At the r²SCAN level, Ti diffusion along the coincidence interface of Ru(0001) with Ti-terminated TiN(111) (matched at 16:13 surface cells, rotated by 13.9°, TiN strained by 0.3% and 0.3%) (remark: this method missed its lab check; an idealized interface) shows an energy of Ti in the substitutional position above its ground-state configuration there of 0.00 eV and an excess energy of the Ti_Ru–V_Ru defect complex over the most favorable Ti state there of 1.63 eV.
According to GGA-PBEsol, diffusion of Ti along the Σ3 (111) symmetric tilt grain boundary with a [1-10] tilt axis in bcc W (remark: the same calculation in r2SCAN missed its lab check) has an energy of Ti in the substitutional position above its ground-state configuration there of 0.00 eV, an excess energy of the Ti_W–V_W defect complex over the most favorable Ti state there of 1.32 eV and a relative stability of the Ti interstitial/interstitialcy (energy above the lowest-energy Ti state there) of 0.79 eV.